First-principles data

r²SCAN+rVV10 predicts that Cs2LaCuCl6 (Fm-3m) has a formation energy of -2.19 eV/atom.
r²SCAN+rVV10 predicts that orthorhombic Rb2TlIrCl6 (Pmmn) has an Ir 5d-band center vs. VBM (occupied states) of -2.02 eV, a number of electrons in occupied 3p states per Cl atom of 5.5 and a Cl 3p-band center vs. VBM (occupied states) of -2.98 eV.